the neutral complex [Ta(C$_7$H$_4$O$_3$)(OH)$_3$(H$_2$O)] in water (distorted octahedral, singlet, ligand bound by 1 carboxyl O and 1 phenolic O; ligand, in any protonation state: salicylate) was studied in ωB97M-V/SMD//B3LYP-D4 with no outer waters, where its Wiberg bond order of the Ta–O bond to the ligand's phenolic group equals 0.70, its Wiberg bond order between tantalum and the coordinated carboxyl oxygen equals 0.59, its lowest Ta–OH WBI equals 0.93, its maximum tantalum–hydroxide bond order (Wiberg) equals 0.95 and its WBI for the Ta–O$_{water}$ bond equals 0.28.